First-principles data

We ran PBEsol on anatase TiO2 co-doped with 1 Zn substituting for Ti and 2 interstitial H per 16 formula units (space group P1, fully optimized lattice, most stable atomic arrangement found, axes referred to ideal anatase with a ≤ b) (remark: not checked against measurements; includes local shifts around the defects) and found that its mean polar displacement of Ti along a is 0.014 Å, its mean polar displacement of Ti along b is 0.005 Å, its mean polar displacement of Ti along c is 0.002 Å and its ionic polarization from formal charges is 1.5 μC/cm².
When a vanadium substitutional on Al in alpha-aluminium oxide (ground-state structure at each charge state q) is calculated with r2SCAN (remark: the supercell may bias an open shell's anisotropy; not checked against measurements), the lowest principal value of the elastic dipole (positive if it expands the crystal) (charge -1, Fermi level at the valence band top) is 5.0 eV, the middle principal value of the elastic dipole (positive if it expands the crystal) (charge -1, Fermi level at the valence band top) is 14.9 eV and the highest principal value of the elastic dipole (positive if it expands the crystal) (charge -1, Fermi level at the valence band top) is 14.9 eV.
We ran RPBE//rev-vdW-DF2 on the reaction TiO(CH3CH(CH3)O)2* → Ti(CH3CH(CH3)O)2* + O* on N/Ti-terminated TiN(100) and found that its activation barrier from the adsorbed reactant is 2.20 eV.
When a Zn atom (bonded to 4 O; 3.23 Å from the defect) at interstitial H (charge +1; as a hydroxyl; nearest metals In at 2.5 Å, In at 2.7 Å, In at 2.8 Å, Zn at 2.9 Å and Zn at 3.1 Å) in amorphous mixed oxide of indium, gallium and zinc in the atomic proportions 2:1:3 is calculated with r2SCAN (remark: such values missed their lab check; a learned potential made the glass), the quadrupole coupling C_Q of ⁶⁷Zn is 26.6 MHz and the field-gradient asymmetry η is 0.55.
We ran r2SCAN on carborundum [#186] (wurtzite, uniaxial tension along [2-1-10], all other stress components relaxed) and found that its strain energy (at 15% tensile strain) is 278.1 meV/atom, its strain energy (at 17.5% tensile strain) is 359.9 meV/atom, its strain energy (at 20% tensile strain) is 446.7 meV/atom, its strain energy (at 22.5% tensile strain) is 536.8 meV/atom, its strain energy (at 25% tensile strain) is 628.7 meV/atom and its strain energy (at 27.5% tensile strain) is 721.2 meV/atom.
When a C atom (in C9H24HfN3; bonded to 3 H and N; C-N 1.45 Å; one of 2 alike) of reacted Hf(NEtMe)4 (split into C9H24HfN3 (on Al and N) and C3H8N (on Al)) on bare (10-10) face of AlN (coverage = 0.59/nm2) is calculated with r2SCAN on r2SCAN+rVV10 geometries (remark: other products may be lower), the Bader charge of C (ground state) is 0.44 e, the Bader charge of C (with the core hole, counting its charge) is -0.75 e, the adsorbate's gain of Bader electrons with the core hole (which overstates the charge transfer) is 0.22 and the range of the initial-state C 1s shifts over the like atoms (highest less lowest) is 0.55 eV.
We ran r2SCAN on the Se recoil in tungsten(IV) selenide (2H, bonded to 3 W, 150-atom periodic cell, 0 K, lattice optimised with r2SCAN+rVV10, PKA direction about 3° off the backward extension of a bond, 98° from the closest bond, 133° off the c axis, path 2.3 Å from the Se atom lying 3.0 Å ahead, ER = 10.9 eV (single run)) (remark: not checked against measurements) and found that its energy stored in the relaxed damage is 6.85 eV.
We ran r2SCAN on niobium trialuminide [#139] (D0₂₂, ideal shear in the (001)[110] system, relaxed (other stresses zero)) (remark: past the first instability in r2SCAN) and found that its distance between the Nb-Al neighbours that the load stretches most (at 21% shear strain) is 3.177 Å, its distance between the Nb-Al neighbours that the load stretches most (at 24.5% shear strain) is 3.239 Å and its distance between the Nb-Al neighbours that the load stretches most (at 28% shear strain) is 3.303 Å.
We ran r2SCAN on tungsten monocarbide [#187] (WC prototype, fully relaxed shear in the (0001)[2-1-10] slip system) (remark: past the first instability in r2SCAN) and found that its lowest phonon frequency (over a small supercell's wavevectors without the translations, negative if imaginary, at 17.5% shear strain) is 2.14 THz and its lowest phonon frequency (over a small supercell's wavevectors without the translations, negative if imaginary, at 21% shear strain) is -3.65 THz.
We ran r2SCAN on a Zn atom (bonded to 4 O; 3.54 Å from the defect) at interstitial H (charge -1; as a hydroxyl; nearest metals Zn at 2.4 Å, Zn at 2.5 Å, In at 2.7 Å, In at 2.9 Å and In at 3.0 Å) in amorphous mixed oxide of indium, gallium and zinc in the atomic proportions 2:1:2 (remark: not checked against measurements; a learned potential made the glass; it may ionize in a larger cell; metals trap two of the electrons, and in HSE06 such forms are almost never as stable as charge +1; includes a lasting rearrangement of the glass; without the cell's charged background, about 0.2 eV higher per unit of positive charge; with the core hole its sign may differ) and found that its initial-state Zn 1s binding-energy shift (relative to its element's mean in the defect-free film) is 0.71 eV and its initial-state Zn 1s binding-energy shift (relative to the same atom without the defect) is 0.09 eV.
We ran rev-vdW-DF2 on the reaction ZrCl4* + AlI2* → AlClI2* + ZrCl3* on Al-terminated D023-ZrAl3(110) (remark: this method puts whole depositions too far uphill) and found that its reaction energy (each species adsorbed separately) is 0.55 eV.
When the (C_N + H_i) complex in boron nitride [#216] (charge 0, Cs symmetry, local vibrational mode: the 2nd highest of 2, a bend or wag of H across its bond to C) is calculated with PBEsol at r2SCAN's lattice, the harmonic wavenumber is 1655 cm-1.
We ran r2SCAN on elemental silicon [#194] (hexagonal-diamond structure, in tension along [10-10], other stresses relaxed) (remark: this method missed its lab check) and found that its ideal tensile strength (first peak of the true stress) is 21.7 GPa and its ratio of the ideal strength to the Young's modulus is 0.119.
We ran HSE06 on r2SCAN geometries on H interstitial at the As-core Lomer dislocation in gallium(III) arsenide [#216] (Burgers vector 1/2⟨110⟩, line along ⟨110⟩, glide plane (001), core structure: 5/7 ring, one defect per 16.0 Å of line) (remark: not checked against measurements; the crystal between the cell's cores is strongly sheared) and found that its most stable charge state (at the core, Fermi level 47% of the way up the gap) is -1 e, its most stable charge state (in the bulk, Fermi level 47% of the way up the gap) is 1 e and its transition level above the bulk valence band (+1/-1, in the bulk) is 0.92 eV.
We ran RPBE ΔSCF on r2SCAN+rVV10 geometries on a C atom (in C4H10Ga; bonded to 3 H and C; one of 2 alike) of reacted GaEt3 (split into C4H10Ga (on Al) and C2H5 (on Al)) on clean Al(111) (coverage = 0.91/nm2) (remark: its lab check passed, but had no case like this; other products may be lower) and found that its core-level C 1s binding energy (from the Fermi level, calibrated to one measured line) is 284.75 eV.
When an O atom (bonded to 2 Ga and 2 Zn at 1.88 to 2.18 Å) in amorphous ternary oxide containing gallium and zinc in a mole ratio of 1 to 5 (sample 4, generated by quenching, no defect introduced) is calculated with HSE06 on r2SCAN geometries (remark: such values missed their lab check; a learned potential made the glass; the sign means little, as η is near 1), the quadrupole coupling C_Q of ¹⁷O is -2.62 MHz.